Q: What does r²SCAN+rVV10 give for Cu$_{5}$BO$_{3}$Se [#1]?
A: The density is 5.80 g/cm³, the energy above competing phases is 95 meV/atom and the cohesive energy is 4.68 eV/atom.

Q: What does r²SCAN+rVV10 give for a RbNaHfTeO$_{6}$(211) slab [#216]?
A: The surface energy is 1.6 J/m2.

Q: What does r²SCAN+rVV10 give for the (013) surface of InGaSnGe2Te [Pmma]?
A: The surface energy is 0.8 J/m2.

When Al2Se3 (phase not stated) is measured, the formation enthalpy is -135 kcal/mol, or -1.17 eV/atom (298 K).
Task: estimate the r²SCAN+rVV10 result for Al2Se3 [Pnma].
Answer: energy of formation -1.0 eV/atom

Task: estimate the r2SCAN result for BaLa$_{3}$Y$_{2}$ScHfO$_{12}$ [#2].
Answer: bulk modulus 154 GPa

Task: estimate the r2SCAN result for a VAsO$_{5}$(101) slab [#1] (remark: perhaps lowered by a distortion).
Answer: surface energy 0.3 J/m2

Task: estimate the r2SCAN result for RbNaCoMnSe3 [P-1].
Answer: density 3.71 g/cm³, energy above competing phases 43 meV/atom and cohesive energy 3.44 eV/atom

Task: estimate the r2SCAN result for Zr$_{2}$Ta$_{2}$Mn$_{3}$ [#191].
Answer: shear modulus 83 GPa and Young's modulus 204 GPa